{"formula": "amorphous HfO2 with 6.7 OH per nm²", "case": "reaction O-H* + LaCp3 → O-La(C5H5)2* + CpH (LaCp3 = tris(cyclopentadienyl)lanthanum) at a full inhibitor layer of aniline (bound by aniline + OH* → C6H6N* + H2O; 4.2 per nm²), less one molecule per cell,, 1.19 nm² cell, gas at 10 Pa", "xc": "transition-state theory on rev-vdW-DF2//r2SCAN+rVV10", "remark": "not checked against measurements; a surface atom is drawn up, over an unknown barrier; an unconfirmed saddle; one patch of a glass that a learned potential made; with estimated vibrations", "common logarithm of the net per-site reaction rate in s⁻¹ at 150 °C, competition from other reactions ignored": -14.2, "common logarithm of the net per-site reaction rate in s⁻¹ at 250 °C, competition from other reactions ignored": -11.9, "common logarithm of the net per-site reaction rate in s⁻¹ at 350 °C, competition from other reactions ignored": -10.3}
{"formula": "hydroxylated monoclinic ZrO2(-111), with 4.5 bridging OH per nm²", "case": "reaction Ru(acac)3 → RuC15H21O6* (in which its C bonds to the surface's O; Ru(acac)3 = tris(acetylacetonato)ruthenium), 1.33 nm² cell, gas at 10 Pa", "xc": "transition-state theory on r2SCAN+rVV10", "remark": "this method missed its lab check on sticking probabilities; a lower, reacted state exists; crowded by its periodic images; the product can fall back, so it assumes a further step that takes 1 s", "common logarithm of the net per-site reaction rate in s⁻¹ at 150 °C, competition from other reactions ignored": -1.2, "common logarithm of the net per-site reaction rate in s⁻¹ at 250 °C, competition from other reactions ignored": -4.5, "common logarithm of the net per-site reaction rate in s⁻¹ at 350 °C, competition from other reactions ignored": -6.7, "common logarithm of the net per-site reaction rate in s⁻¹ at 450 °C, competition from other reactions ignored": -8.3}
{"formula": "hydroxylated rutile SnO2 (110) slab with 4.7 terminal OH/nm² and 4.7 bridging OH/nm²", "case": "reaction O-[C3H9Si]* + MoCl5 → O-MoCl4* + [C3H9Si]Cl at a full inhibitor layer of (dimethylamino)trimethylsilane (bound by SiMe3(NMe2) + H* → SiC3H9* + C2H7N; 2.3 per nm²), less one molecule per cell,, surface cell area 1.29 nm², p = 10 Pa", "xc": "transition-state theory on optB88-vdW//r2SCAN+rVV10", "remark": "not checked against measurements; a higher saddle may lie on the way; an unconfirmed saddle; sensitive to the slab's thickness; with estimated vibrations", "common logarithm of the net per-site reaction rate in s⁻¹ at 250 °C, competition from other reactions ignored": -23.2, "common logarithm of the net per-site reaction rate in s⁻¹ at 400 °C, competition from other reactions ignored": -17.7, "common logarithm of the net per-site reaction rate in s⁻¹ at 550 °C, competition from other reactions ignored": -14.6}
{"formula": "bare Ru(0001)", "case": "reaction Ru(tmm)(CO)3 → Ru(tmm)(CO)2* + CO* (Ru(tmm)(CO)3 = tricarbonyl(trimethylenemethane)ruthenium) at a full inhibitor layer of 1,3-diisopropylimidazol-2-ylidene (bound by IiPr → C9H15N2* + ½ H2; 1.9 per nm²), 1.57 nm² cell, gas at 10 Pa", "xc": "transition-state theory on optB88-vdW//r2SCAN+rVV10", "remark": "not checked against measurements; a higher saddle may lie on the way; a spectator ligand has slipped on or left its metal; from a constrained structure, not a true saddle; the inhibitors move aside, over an unknown barrier; the product can fall back, so it assumes a further step that takes 1 s; with estimated vibrations", "common logarithm of the net per-site reaction rate in s⁻¹ at 150 °C, competition from other reactions ignored": -18.4, "common logarithm of the net per-site reaction rate in s⁻¹ at 250 °C, competition from other reactions ignored": -16.5, "common logarithm of the net per-site reaction rate in s⁻¹ at 350 °C, competition from other reactions ignored": -16.1}
{"formula": "bare TiN(100)", "case": "reaction Mn(EtCp)2 → C14H17Mn* + H* (by C-H scission, on the surface's metal atoms; Mn(EtCp)2 = bis(ethylcyclopentadienyl)manganese), 1.16 nm² cell, gas at 10 Pa", "xc": "transition-state theory on optB88-vdW//r2SCAN+rVV10", "remark": "r2SCAN+rVV10 missed its lab check on sticking probabilities; assumes that the H is carried off; crowded by its periodic images; the adsorbed molecule has a nearly broken bond; the gas's spin state is unsure; the product is barely a minimum; with estimated vibrations", "common logarithm of the net per-site reaction rate in s⁻¹ at 150 °C, competition from other reactions ignored": 4.2, "common logarithm of the net per-site reaction rate in s⁻¹ at 250 °C, competition from other reactions ignored": 4.2, "common logarithm of the net per-site reaction rate in s⁻¹ at 350 °C, competition from other reactions ignored": 4.1, "common logarithm of the net per-site reaction rate in s⁻¹ at 450 °C, competition from other reactions ignored": 4.1}
{"formula": "(101) face of α-cristobalite (SiO2) bearing 4.9 silicon–hydrogen bonds per square nanometer", "case": "reaction Si-H* + RuCp2 → Si-Ru(C5H5)* + CpH (RuCp2 = bis(cyclopentadienyl)ruthenium), surface cell area 1.63 nm², p = 10 Pa", "xc": "transition-state theory on r2SCAN+rVV10", "remark": "this method missed its lab check on sticking probabilities", "common logarithm of the net per-site reaction rate in s⁻¹ at 150 °C, competition from other reactions ignored": -24.2, "common logarithm of the net per-site reaction rate in s⁻¹ at 250 °C, competition from other reactions ignored": -18.7, "common logarithm of the net per-site reaction rate in s⁻¹ at 350 °C, competition from other reactions ignored": -15.2, "common logarithm of the net per-site reaction rate in s⁻¹ at 450 °C, competition from other reactions ignored": -12.7}
{"formula": "amorphous Al2O3 with 7.2×10¹⁴ OH/cm²", "case": "reaction O-H* + AlMe2(OiPr) → O-AlMe2* + iPrOH (AlMe2(OiPr) = isopropoxodimethylaluminium) at a full inhibitor layer of aniline (bound by aniline + OH* → C6H6N* + H2O; 4.5 per nm²), less one molecule per cell,, surface cell area 1.11 nm², p = 10 Pa", "xc": "transition-state theory on optB88-vdW//r2SCAN+rVV10", "remark": "not checked against measurements; from a constrained structure, not a true saddle; one patch of a glass that a learned potential made; the slab has a lower form; the top may be a constrained point on the way into the layer; with estimated vibrations", "common logarithm of the net per-site reaction rate in s⁻¹ at 150 °C, competition from other reactions ignored": -7.8, "common logarithm of the net per-site reaction rate in s⁻¹ at 250 °C, competition from other reactions ignored": -7.4, "common logarithm of the net per-site reaction rate in s⁻¹ at 350 °C, competition from other reactions ignored": -7.2}
{"formula": "clean Mo(110) surface", "case": "reaction [C5H7O2]* + Ru(tmm)(CO)3 → [C5H7O2]Ru(tmm)(CO)2* + CO (Ru(tmm)(CO)3 = tricarbonyl(trimethylenemethane)ruthenium) at a full inhibitor layer of acetylacetone (enol) (bound by Hacac → C5H7O2* + ½ H2; 3.3 per nm²), less one molecule per cell,, surface cell area 1.54 nm², p = 10 Pa", "xc": "transition-state theory on optB88-vdW//r2SCAN+rVV10", "remark": "not checked against measurements; from a constrained structure, not a true saddle; the constraint may raise the top; with estimated vibrations", "common logarithm of the net per-site reaction rate in s⁻¹ at 150 °C, competition from other reactions ignored": -10.3, "common logarithm of the net per-site reaction rate in s⁻¹ at 250 °C, competition from other reactions ignored": -8.9, "common logarithm of the net per-site reaction rate in s⁻¹ at 350 °C, competition from other reactions ignored": -7.9}
{"formula": "clean W(110) surface", "case": "reaction [C4H9S]* + TaCl5 → Cl* + [C4H9S]TaCl4 at a full inhibitor layer of butanethiol (bound by BuSH → C4H9S* + ½ H2; 6.1 per nm²), less one molecule per cell,, surface cell area 1.48 nm², p = 10 Pa", "xc": "transition-state theory on optB88-vdW//r2SCAN+rVV10", "remark": "not checked against measurements; from a constrained structure, not a true saddle; other bonds change too; the adsorbed precursor is ionized, so this holds only at about one per cell; the reference layer relaxed to a lower form; the top may be a constrained point on the way into the layer; with estimated vibrations", "common logarithm of the net per-site reaction rate in s⁻¹ at 250 °C, competition from other reactions ignored": -5.7, "common logarithm of the net per-site reaction rate in s⁻¹ at 400 °C, competition from other reactions ignored": -3.3, "common logarithm of the net per-site reaction rate in s⁻¹ at 550 °C, competition from other reactions ignored": -2.2}
{"formula": "clean Co(0001) surface", "case": "reaction Ru(chd)(CO)3 → Ru(CO)3* + chd* (Ru(chd)(CO)3 = tricarbonyl(1,3-cyclohexadiene)ruthenium), surface cell area 0.84 nm², p = 10 Pa", "xc": "transition-state theory on optB88-vdW//r2SCAN+rVV10", "remark": "r2SCAN+rVV10 missed its lab check on sticking probabilities; crowded by its periodic images; from a constrained structure, not a true saddle; the product can fall back, so it assumes a further step that takes 1 s; with estimated vibrations", "common logarithm of the net per-site reaction rate in s⁻¹ at 150 °C, competition from other reactions ignored": 2.5, "common logarithm of the net per-site reaction rate in s⁻¹ at 250 °C, competition from other reactions ignored": 3.1, "common logarithm of the net per-site reaction rate in s⁻¹ at 350 °C, competition from other reactions ignored": 2.9, "common logarithm of the net per-site reaction rate in s⁻¹ at 450 °C, competition from other reactions ignored": 2.7}
{"formula": "amorphous Si3N4 with F and NH surface densities of 4.3 and 4.3 nm⁻², respectively", "case": "reaction Ru(dmbd)(CO)3 → RuC9H10O3* (in which the surface's Si-N bond parts; Ru(dmbd)(CO)3 = tricarbonyl(2,3-dimethylbutadiene)ruthenium), surface cell area 1.16 nm², p = 10 Pa", "xc": "transition-state theory on r2SCAN+rVV10", "remark": "this method missed its lab check on sticking probabilities; its edge-sharing tetrahedra may be unusually reactive; one patch of a glass that a learned potential made; the product can fall back, so it assumes a further step that takes 1 s; the slab has a lower form; with estimated vibrations", "common logarithm of the net per-site reaction rate in s⁻¹ at 150 °C, competition from other reactions ignored": -18.2, "common logarithm of the net per-site reaction rate in s⁻¹ at 250 °C, competition from other reactions ignored": -15.2, "common logarithm of the net per-site reaction rate in s⁻¹ at 350 °C, competition from other reactions ignored": -13.2, "common logarithm of the net per-site reaction rate in s⁻¹ at 450 °C, competition from other reactions ignored": -12.6}
{"formula": "wurtzite CoO(0001) with 5.7 bridging OH per nm² (a model of cobalt's native oxide), carrying the product of MoO2Cl2 → MoO2Cl* + Cl*", "case": "reaction MoO2Cl* + H2 → MoHOCl(OH)*, surface cell area 1.40 nm², p = 10 Pa", "xc": "transition-state theory on rev-vdW-DF2//r2SCAN+rVV10", "remark": "not checked against measurements; other bonds change too; the product can fall back, so it assumes a further step that takes 1 s; this method nearly closes the oxide's gap; with estimated vibrations", "common logarithm of the net per-site reaction rate in s⁻¹ at 150 °C, competition from other reactions ignored": -14.9, "common logarithm of the net per-site reaction rate in s⁻¹ at 250 °C, competition from other reactions ignored": -14.0, "common logarithm of the net per-site reaction rate in s⁻¹ at 350 °C, competition from other reactions ignored": -13.6, "common logarithm of the net per-site reaction rate in s⁻¹ at 450 °C, competition from other reactions ignored": -13.3}
{"formula": "Si(100)-(2×1), with one H on each dimer atom", "case": "reaction Si-H* + Ru(acac)2(CO)2 → Si-Ru(acac)(CO)2* + Hacac (Ru(acac)2(CO)2 = bis(acetylacetonato)dicarbonylruthenium), 2.36 nm² cell, gas at 10 Pa", "xc": "transition-state theory on r2SCAN+rVV10", "remark": "this method missed its lab check on sticking probabilities; the saddle may be that of another motion", "common logarithm of the net per-site reaction rate in s⁻¹ at 150 °C, competition from other reactions ignored": -13.8, "common logarithm of the net per-site reaction rate in s⁻¹ at 250 °C, competition from other reactions ignored": -11.6, "common logarithm of the net per-site reaction rate in s⁻¹ at 350 °C, competition from other reactions ignored": -10.0, "common logarithm of the net per-site reaction rate in s⁻¹ at 450 °C, competition from other reactions ignored": -8.9}
{"formula": "clean Cu(111) surface", "case": "reaction Ru(tmm)(CO)3 → Ru(tmm)(CO)2* + CO* (Ru(tmm)(CO)3 = tricarbonyl(trimethylenemethane)ruthenium) at a full inhibitor layer of benzotriazole (bound by benzotriazole → C6H4N3* + ½ H2; 4.7 per nm²), surface cell area 1.48 nm², p = 10 Pa", "xc": "transition-state theory on optB88-vdW//r2SCAN+rVV10", "remark": "not checked against measurements; a surface atom is drawn up, over an unknown barrier; from a constrained structure, not a true saddle; the final products' energy is unknown; with estimated vibrations", "common logarithm of the net per-site reaction rate in s⁻¹ at 150 °C, competition from other reactions ignored": -27.8, "common logarithm of the net per-site reaction rate in s⁻¹ at 250 °C, competition from other reactions ignored": -22.7, "common logarithm of the net per-site reaction rate in s⁻¹ at 350 °C, competition from other reactions ignored": -19.2}
{"formula": "clean NiAl (110) facet", "case": "reaction [C4H9S]* + Ru(EtCp)2 → EtCp* + [C4H9S]Ru(EtCp) (Ru(EtCp)2 = bis(ethylcyclopentadienyl)ruthenium) at a full inhibitor layer of butanethiol (bound by BuSH → C4H9S* + ½ H2; 6.5 per nm²), less one molecule per cell,, surface cell area 0.92 nm², p = 10 Pa", "xc": "transition-state theory on optB88-vdW//r2SCAN+rVV10", "remark": "not checked against measurements; a lower path may exist; an inhibitor lifts off the surface, over an unknown barrier; from a constrained structure, not a true saddle; the final products' energy is unknown; the reference layer relaxed to a lower form; with estimated vibrations", "common logarithm of the net per-site reaction rate in s⁻¹ at 150 °C, competition from other reactions ignored": -62.2, "common logarithm of the net per-site reaction rate in s⁻¹ at 250 °C, competition from other reactions ignored": -50.4, "common logarithm of the net per-site reaction rate in s⁻¹ at 350 °C, competition from other reactions ignored": -42.3}
{"formula": "bare cubic TaN(100), distorted", "case": "reaction Ta(NMe2)5 → Ta(NMe2)4* + NMe2* (Ta(NMe2)5 = pentakis(dimethylamido)tantalum) at a full inhibitor layer of aniline (bound by aniline → C6H6N* + ½ H2; 3.9 per nm²), 1.54 nm² cell, gas at 10 Pa", "xc": "transition-state theory on rev-vdW-DF2//r2SCAN+rVV10", "remark": "not checked against measurements; a structure isn't fully relaxed; from a constrained structure, not a true saddle; its electronic state is in doubt; the final products' energy is unknown; the ideal slab's distortion is peculiar to this cell; with estimated vibrations", "common logarithm of the net per-site reaction rate in s⁻¹ at 150 °C, competition from other reactions ignored": -78.8, "common logarithm of the net per-site reaction rate in s⁻¹ at 250 °C, competition from other reactions ignored": -64.8, "common logarithm of the net per-site reaction rate in s⁻¹ at 350 °C, competition from other reactions ignored": -55.3}